First-principles data

MgZnO2 (Pmc21) with Hf on 6.25% of the Mg sites (1.3×10²¹ cm⁻³), ordered alloy, periodic array of neutral dopants, at the undoped r2SCAN lattice, no spin-orbit coupling
functional: HSE06 on r2SCAN geometries
remark: not checked against measurements
band velocity relative to the undoped band's (corrected for the array's band folding, at the Fermi surface): 1.04
spectral weight kept by the unfolded band (at the Fermi surface): 87 %
share of the band on Hf (at the Fermi surface): 3.3 %
share of the band on the replaced atom before doping (at the Fermi surface): 0.6 %

In adsorbed on free-standing monolayer 1T-ZrS2
functional: rev-vdW-DF2
most stable charge with Fermi level in mid gap: 1 e

initially clean Ru(10-10) after adsorption of 17.4 N atoms per nm², reaction N(g) → N(surface), periodic surface cell, 0.92 nm² in area
functional: rev-vdW-DF2//r2SCAN+rVV10
remark: r2SCAN+rVV10 missed its lab check; a rebuilt layer, which a real surface needn't reach; r2SCAN+rVV10's magnetism here may be an artefact
mean reaction energy (from zero up to this coverage): -5.29 eV

peracetic acid oxidation of the Ge–Ge bond of the Ge model cluster Ge(OH)2F–GeH3 in water, stepwise oxidation mechanism, 3 additional explicit waters, etchant concentration 1 mol/L
functional: LC-ωPBE-D3(BJ)/SMD//B3LYP-D4
remark: this method missed its lab check
Gibbs energy of the reactant complex relative to the separated reactants (25 °C): 17.7 kJ/mol
Gibbs energy of the first transition state relative to the separated reactants (Ge-O forms and 2 H transfers, 25 °C): 62.9 kJ/mol
Gibbs energy of the first intermediate relative to the separated reactants (adduct, 25 °C): 37.3 kJ/mol
Gibbs energy of the second transition state relative to the separated reactants (Ge-O forms, 25 °C): 61.8 kJ/mol
Gibbs energy of the second intermediate relative to the separated reactants (adduct, 25 °C): 53.2 kJ/mol
Gibbs energy of the third transition state relative to the separated reactants (Ge-O forms, Ge-Ge breaks and O-O breaks, 25 °C): 133.0 kJ/mol

the gas-phase oxidative addition Rh(CH2CHCH2)(CO)2 + N2H4 → Rh(CH2CHCH2)(NH2)2(CO)2
functional: transition-state theory with Eckart tunneling on PBE0-D3(BJ)//ωB97X-D3(BJ)
remark: the same calculation in ωB97M-V missed its lab check on rates; spin-contaminated; may be far slower at low pressure
log10 of the rate constant in cm³ molecule⁻¹ s⁻¹ (100 °C, high-pressure limit): -41.8
log10 of the rate constant in cm³ molecule⁻¹ s⁻¹ (200 °C, high-pressure limit): -36.0
log10 of the rate constant in cm³ molecule⁻¹ s⁻¹ (300 °C, high-pressure limit): -32.2
log10 of the rate constant in cm³ molecule⁻¹ s⁻¹ (400 °C, high-pressure limit): -29.4

[Co(H2O)6]²⁺ + C10H8N2 = [Co(C10H8N2)(H2O)4]²⁺ + 2 H2O (aqueous), ligand, in any protonation state: 2,2′-bipyridine
functional: PBE0-D3(BJ)/SMD//B3LYP-D4 with no outer waters
remark: the same calculation in ωB97M-V/SMD missed its lab check; the method's mean absolute error on like measurements is 10.0 log units
log10 of the binding constant at 25 °C: 11.6

wurtzite Al0.75Sc0.25N with 2.08% Zn and 2.08% Zr on the cation sublattice, stress-free, single Al34Sc12ZrZnN48 special quasirandom structure, collective polarization reversal through the hexagonal-BN-like intermediate
functional: r2SCAN
remark: the same calculation in r2SCAN+rVV10 missed its lab check; real films switch at far lower fields
intrinsic coercive field from the path's steepest slope (forward): 17.9 MV/cm
intrinsic coercive field from the path's steepest slope (backward): 16.9 MV/cm

amorphous Ta2O5 with 4.7 OH per nm², C atom (in CH3AlCl; bonded to 3 H and Al) of the adsorbed product of the step O-H* + AlMe2Cl → O-AlMeCl* + CH4, coverage 0.79 per nm²
functional: PBEsol ΔSCF on r2SCAN+rVV10 geometries
remark: its lab check passed, but had no case like this; one small patch, and a learned potential made the glass; the surface is metastable, as it has a lower form; the product may have lower forms
core-level C 1s binding energy (from the vacuum level of the adsorbate-free surface, calibrated to one measured line): 287.68 eV